Calculated properties

crystal  symmetry  system  method  surface relaxation Δz of the outer Ga atoms (relative to the slab center, outward positive) [Å]
Pt₂Ga₃  #164  (101̄0) surface, outermost layer half a layer of Ga, subsurface PtGa  r2SCAN  0.07